Computed values

Formula	Space group	System	Functional	Remark	Result
CF_ad → Cad + F_ad on the (111) surface of Cu	-	-	RPBE//rev-vdW-DF2	not checked against measurements	reaction energy (each species adsorbed separately) 0.87 eV
a single Cu adatom at an A step (with a square microfacet) of Ru(0001)	-	-	DFT-PBEsol	-	energy at the step's foot relative to the terrace -0.871 eV
Si (silicon)	Fd-3m	silicon recoil atom, bonded to 4 Si, 144-atom cell at 0 K, kicked about 3° off [-2-1-1], 59° from pointing at a bonded neighbour, on a line that passes 0.8 Å from the Si atom 4.4 Å ahead, one trajectory after a recoil of 11.9 eV	r2SCAN molecular dynamics	from the last frame, without relaxing	number of vacant Si sites left 1; number of atoms left out of place (interstitial, shifted or on another element's site) 1; number of atoms that took a like atom's site 1; final distance of the struck atom from its site 4.5 Å
Al(EtCp)Cl2 adsorbed on Al-terminated RuAl(100)	-	-	r2SCAN+rVV10//rev-vdW-DF2	the same calculation in rev-vdW-DF2 missed its lab check	adsorption energy (negative if bound) -2.31 eV; formation energy (against Al(s), CH4(g), HCl(g) and H2(g)) 3.14 eV
gaseous Cu(allyl)	-	name: (allyl)copper	ωB97M-V//ωB97X-D3(BJ)	-	C 2p share of the orbital emptied by vertical ionization 69 %; Cu 4s share of the orbital emptied by vertical ionization 21 %; Cu 3d share of the orbital emptied by vertical ionization 5 %; root-mean-square radius of the orbital emptied by vertical ionization 2.0 Å
YSi (yttrium monosilicide)	Cmcm	0.2 at.% excess Si	RPBE + dilute-defect thermodynamics	the same calculation in r2SCAN missed its lab check on diffusion in compounds	effective activation energy at 300 °C of diffusion by the Y vacancy, formation plus migration (along a) 2.71 eV; effective activation energy at 300 °C of diffusion by the Y antisite-vacancy pair, formation plus migration (along a) 11.92 eV; effective activation energy at 300 °C of diffusion by the Y interstitial, formation plus migration (along a) 8.30 eV
gas-phase reaction [Ge(NEt2)2]2 → 2 Ge(NEt2)2	-	-	PBE0-D3(BJ)	not checked against measurements	dissociation enthalpy at 298 K 68.4 kJ/mol; reaction entropy at 298 K and 1 bar 231 J/(mol K)
solid MnCl2	R-3m	etch reaction MnCl2(s) + 2 CO(g) → MnCl2(CO)2(g)	rev-vdW-DF2//r2SCAN+rVV10	only r2SCAN+rVV10 has a lab check's verdict; another spin state is close in energy	overall reaction energy per atom removed 1.01 eV
hafnon (hafnium orthosilicate)	-	Si-on-Hf antisite, charge +1, spin 1/2, about C1 symmetry, nucleus: Hf with 8 O at 2.06 to 2.52 Å, 2.15 Å from the atom with the most spin	DD-PBE0 on HSE06 geometries	a lower, rearranged state exists; the isotropic part lacks core polarization	isotropic ¹⁷⁷Hf hyperfine coupling a -16.0 MHz; axial ¹⁷⁷Hf hyperfine coupling b (A∥ = a + 2b) 0.32 MHz
a free-standing (010) film of 6 cation layers cut from monoclinic (P21/c) Hf0.5Zr0.5O2	-	Hf and Zr in alternate planes, with 1 × (O replaced by NH) on each face per 27 Å² cell	r2SCAN+rVV10	not checked against measurements	effective coordination number in cation layer 1 (counted from the surface, mean of both faces) 5.4; effective coordination number in cation layer 2 (counted from the surface, mean of both faces) 6.55; effective coordination number in cation layer 3 (counted from the surface, mean of both faces) 6.6
gaseous IrHF2⁺	-	quartet, cation of: difluorohydridoiridium	ωB97X-D3(BJ)	-	Ir-H distance 1.550 Å; Ir-F distance (center to ligand) 1.803 Å; F-Ir-F angle 173 degrees; F-Ir-H angle 94 degrees
the gas-phase dissociation As(O)H2⁻ → As(O)H⁻ + H	-	-	ωB97M-V//ωB97X-D3(BJ)	not checked against measurements	dissociation energy at 0 K 2.54 eV